First-principles data

formula	case	method	remark	O 1s BE (vs. E_vac of the adsorbate-free surface, one-point calibration to experiment) [eV]	ΔEB(O 1s) relative to the substrate line [eV]	initial-state contribution to the O 1s core-level shift relative to the substrate peak [eV]	final-state (screening) contribution to the O 1s binding energy shift from the substrate line [eV]
amorphous SiO2 with 4.1 OH per nm²	O atom (in a molecule with no bond to the surface; bonded to C; accepting 2 H bonds from O) of intact adsorbed butanal, coverage 0.69 per nm²	r2SCAN ΔSCF on r2SCAN+rVV10 geometries	its lab check passed, but had no case like this; one small patch, and a learned potential made the glass; the surface is metastable, as it has a lower form; at best metastable, as a reacted form is lower	538.66	0.45	0.52	-0.07